Crystal  Symmetry  System  Functional  Result
Ca5 F1 I1 Si2  I4/mcm, #140  -  r²SCAN  crystal density 2.72 g/cc; energy relative to competing phases 74 meV atom⁻¹; energy of cohesion 3.74 eV/atom
B2 CoGa  Pm$\bar{3}$m, #221  -  GGA-PBEsol  shear modulus of elasticity 80 GPa; tensile modulus 213 GPa
Hf15 Ir1 Nb1 O48 Ti7  Cmm2, #35  -  r²SCANh  net spin moment 0.00 Bohr magnetons per atom
Ag2 Br4 Sn1  I4/mmm, #139  -  r²SCAN+rVV10  atomic volume 27.7 Å³ per atom
(110) Nb5 Sb4 surface  I4/m, #87  slab: large  RPBE  ΔE_H (RPBE) 0.31 eV; adsorption energy of OH calculated with the RPBE functional -0.60 eV; H adsorption energy minus OH adsorption energy (RPBE) 0.91 eV
Ga3 La4  I$\bar{4}$3d, #220  -  r²SCAN  ΔE$_f$ -0.54 eV/atom
Na3ScCl6  P-31c  no spin  r²SCAN+rVV10  atomic volume 24.3 Å³ per atom
monoclinic CoGe  C2/m  (100) surface, sites: 1  RPA, on RPBE's structures  E$_{ads}$(H) from the RPA -0.65 eV; E$_{ads}$(S) from the RPA -1.36 eV; RPA adsorption energy difference ΔE_H* − ΔE_S* 0.71 eV
(110) Ga2 Sn1 Ta5 surface  Fmmm, #69  -  r²SCAN  surface energy σ 2.40 J/m2
SrAu2SnS4  C2221  -  r²SCAN  shear modulus of elasticity 10 GPa; tensile modulus 27 GPa
Sr$_2$Ta$_2$O$_7$ (strontium pyrotantalate)  P2$_1$/c, #14  -  r²SCAN  compression modulus 125 GPa
Be2 Pt3 Y1  P6/mmm, #191  -  GGA-PBEsol  shear modulus of elasticity 105 GPa; tensile modulus 264 GPa